With PBEsol+U, we obtain for LiVS3 (Cm, #8) (remark: doubtful) a conduction-band effective mass of 1.56 m_0.
Calculations on Y4CNS2 (P2/m, #10) with PET-OMat-S (machine-learned potential) yield a lowest zone-center optical phonon frequency (negative if imaginary) of 126.8 1/cm.
With TASK, we obtain for ZrNbSe4 (I-4m2, #119) a calculated band-gap energy of 0.00 eV.
With r2SCAN meta-GGA, we obtain for V3C2 (R-3c) a basal-plane ρ_e-ph at 300 K of 93.06 μΩ-cm, a ρ_ph(300 K) along c of 32.86 μΩ-cm, an electron-phonon coupling constant λ of 0.758 and an electron mean free path at 300 K of 2.042 nm.
Calculations on Ga2MoWO8F2 (P-4m2, #115) with r2SCAN meta-GGA yield a lowest zone-center optical phonon frequency (negative if imaginary) of -78.92 1/cm.
With DFT (PBEsol), we obtain for Sn4S7Te (R3m) (remark: without LO-TO splitting) a top zone-centre optical mode of 303 1/cm.
Calculations on In4N2AsSb (Pmm2, #25) with DFT (PBEsol) yield a transverse wave speed c_T in a polycrystalline solid of 1.796 km s⁻¹ and a Debye temperature Θ_D from the average sound velocity of 214.3 K.
Calculations on LiSi2P3 (Imm2, #44) with HSE06 hybrid DFT yield an enthalpy of formation of -0.35 eV atom⁻¹.